Formula & Symmetry & Case & Functional & Remark & Result \\
\hline
Ta$_5$Mo$_4$Co & - & (110) slab, about 9 Å thick, with nickel in place of the outermost cobalt & DFT-PBEsol & - & density of states within about 0.2 eV of the Fermi level 0.814 states/eV per atom \\
MnRhCoZn & F-43m & (110) surface, 4.1 Å film & DFT-HSE06 & - & density of states within about 0.2 eV of the Fermi level 0.322 states/eV per atom; spin polarisation near the Fermi level -25.47 %; largest spin moment on one atom 4.263 μB \\
MgSc$_2$Mn & P4/mmm, No. 123 & (110) facet, 4.5 Å thick film & LDA+SOC & - & density of states within about 0.2 eV of the Fermi level 1.270 states/eV per atom; largest spin moment on one atom 2.042 μB; largest orbital moment on one atom, in size 0.011 μB \\
WCr$_2$ & - & (10$\bar{1}$0) slab, about 8 Å thick, with iron in place of the outermost chromium & DFT-PBEsol & - & density of states within about 0.2 eV of the Fermi level 1.390 states/eV per atom; spin polarisation near the Fermi level 4.93 %; largest spin moment on one atom 2.278 μB \\
TaNbCo & Fmmm, No. 69 & (110) facet, 4.3 Å thick film & HSE12 & - & density of states within about 0.2 eV of the Fermi level 0.650 states/eV per atom \\
TiRu$_2$Al & P4/mmm, No. 123 & (110) facet, 8.5 Å thick film & DFT-r2SCAN & - & density of states within about 0.2 eV of the Fermi level 0.582 states/eV per atom \\
Y$_2$TeS & R3m, No. 160 & (11$\bar{2}$0) facet, 7.9 Å thick film & DFT-PBEsol & - & density of states within about 0.2 eV of the Fermi level 0.710 states/eV per atom \\
SrCaGa$_2$ & Amm2, No. 38 & (010) facet, 6.2 Å thick film & DFT-PBEsol & - & density of states within about 0.2 eV of the Fermi level 0.493 states/eV per atom \\
VSn & I4/mmm, No. 139 & (110) facet, 9.0 Å thick film & DFT-r2SCAN & - & density of states within about 0.2 eV of the Fermi level 0.954 states/eV per atom \\
RuIrCuAl & P4mm, No. 99 & (110) facet, 4.0 Å thick film & DFT-PBEsol & - & density of states within about 0.2 eV of the Fermi level 1.252 states/eV per atom \\
Zr$_2$Sn & I4/mcm, No. 140 & (101) facet, 4.4 Å thick film & DFT-r2SCAN & - & density of states within about 0.2 eV of the Fermi level 1.145 states/eV per atom \\
CuAu5Sn4 & I4 & (110) surface, 5.9 Å film & DFT-r2SCAN & doubtful & density of states within about 0.2 eV of the Fermi level 0.362 states/eV per atom \\
ZrNb$_3$CN$_3$ & P3m1, No. 156 & (11$\bar{2}$0) facet, 6.1 Å thick film & MS-B86bl & - & density of states within about 0.2 eV of the Fermi level 0.599 states/eV per atom \\
Ni$_6$GaAl$_5$ & Cmmm, No. 65 & (010) facet, 18.3 Å thick film & DFT-PBEsol & - & density of states within about 0.2 eV of the Fermi level 0.456 states/eV per atom \\
Ni2Si & P-62m & (10-10) surface, 5.5 Å film & r2SCAN+rVV10 & - & density of states within about 0.2 eV of the Fermi level 0.648 states/eV per atom \\
MoGeSi & P4/nmm & (100) surface, 6.8 Å film & r2SCAN+SOC & - & density of states within about 0.2 eV of the Fermi level 0.407 states/eV per atom \\
Ti$_4$Mo$_3$ & - & (10$\bar{1}$1) slab, ~11 Å thick ({433} of the parent cubic lattice) & DFT-r2SCAN & - & density of states within about 0.2 eV of the Fermi level 1.407 states/eV per atom \\
ScAuAg & I4mm & (110) surface, 12.4 Å film & TM & - & density of states within about 0.2 eV of the Fermi level 0.542 states/eV per atom \\
TaIr & - & (101) slab, ≈11-Å-thick layer, film plane {210} in the underlying cubic frame, outermost Ir exchanged for Co & DFT-r2SCAN & - & density of states within about 0.2 eV of the Fermi level 0.825 states/eV per atom \\
Sc2Cu2In & P4/mbm & (101) surface, 12.3 Å film & r2SCAN+SOC & - & density of states within about 0.2 eV of the Fermi level 0.744 states/eV per atom \\
InBiO$_2$ & P6$_3$/mmc, No. 194 & (10$\bar{1}$0) facet, 5.8 Å thick film & r2SCAN+D3(BJ) & doubtful & density of states within about 0.2 eV of the Fermi level 0.198 states/eV per atom \\
LaAg3Al & I4mm & (100) surface, 6.4 Å film & DFT-HSE06 & doubtful & density of states within about 0.2 eV of the Fermi level 0.566 states/eV per atom \\
La2Au6Al & P-3m1 & (11-20) surface, 9.4 Å film & DFT-HSE06 & - & density of states within about 0.2 eV of the Fermi level 0.355 states/eV per atom \\
CaPd$_2$InGa & P4/nmm, No. 129 & (100) facet, 6.5 Å thick film & MS-B86bl & - & density of states within about 0.2 eV of the Fermi level 0.398 states/eV per atom \\
YAlSi$_2$ & P$\bar{3}$m1, No. 164 & - & DFT-HSE06 & - & density of states within about 0.2 eV of the Fermi level 0.247 states/eV per atom \\
Ta$_2$Pt$_4$Ni$_3$ & C2/m, No. 12 & (001) facet, 22.6 Å thick film & DFT-HSE06 & - & density of states within about 0.2 eV of the Fermi level 0.456 states/eV per atom \\
MgScGa & P$\bar{6}$2m, No. 189 & (10$\bar{1}$0) facet, 12.0 Å thick film & r2SCAN+D3(BJ)-ATM & - & density of states within about 0.2 eV of the Fermi level 0.624 states/eV per atom \\
IrCs$_2$Cl$_4$Br$_2$(100) slab & No. 139 & 11.1 Å thick film & DFT-PBEsol & - & density of states within about 0.2 eV of the Fermi level 0.832 states/eV per atom; spin polarisation near the Fermi level -75.36 %; largest spin moment on one atom 0.569 μB \\
La$_2$SbSe & R$\bar{3}$m, No. 166 & - & r2SCAN+SOC & - & density of states within about 0.2 eV of the Fermi level 0.430 states/eV per atom; mean Fermi velocity 5.728 10⁵ m/s \\
Y2Rh2Au & P4/mbm & (101) surface, 10.1 Å film & DFT-PBEsol & - & density of states within about 0.2 eV of the Fermi level 0.513 states/eV per atom \\
Mg$_7$InSn$_2$ & I4/mmm, No. 139 & (100) facet, 4.8 Å thick film & r2SCAN+D3(BJ) & - & density of states within about 0.2 eV of the Fermi level 0.449 states/eV per atom \\
MnPt$_6$Zn$_5$ & Cmmm, No. 65 & (010) facet, 18.1 Å thick film & DFT-PBEsol & not the ground state & density of states within about 0.2 eV of the Fermi level 0.334 states/eV per atom; spin polarisation near the Fermi level -7.48 %; largest spin moment on one atom 3.786 μB \\